Computed values

We ran r2SCAN+rVV10 on the removal of one surface atom as Ag(g) on Cl-covered Ag(100) at a coverage of 18.1 Cl atoms/nm², starting from the clean surface (periodic surface cell, 1.33 nm² in area) (remark: not checked against measurements; a rebuilt layer, which a real surface needn't reach; an upper bound) and found that its energy cost of removal at the easiest site found, with any ligands abstracted from the surface is 4.20 eV.
We ran rev-vdW-DF2//r2SCAN+rVV10 on the removal of one surface atom as Al(g) on O-covered Al(100) at a coverage of 0.8 O atoms/nm², starting from the clean surface (periodic surface cell, 1.27 nm² in area) (remark: not checked against measurements; a rebuilt layer, which a real surface needn't reach; an upper bound) and found that its energy cost of removal at the easiest site found, with any ligands abstracted from the surface is 3.79 eV.